| Crystal | Case | Functional | Mean Ru-Si bond length between added atoms and the substrate [Å] |
|---|---|---|---|
| hcp Ru(0001) with one adsorbed Si atom per cell | 101 Å² surface cell | r²SCAN | 2.34 |